Calculated properties

At the r²SCAN level, the Cu<sub>Ga</sub> defect in Ga<sub>3</sub>AlP<sub>4</sub> (gallium aluminum phosphide) (space group P-43m) (ordered phase of the alloy) shows a distance between Cu and its nearest neighbor P in the -1 charge state of 2.30 Å, a Cu displacement from the ideal lattice site, charge state -1 of 0.00 Å, a distance between Cu and its nearest neighbor P in the -2 charge state of 2.28 Å and a Cu displacement from the ideal lattice site, charge state -2 of 0.01 Å.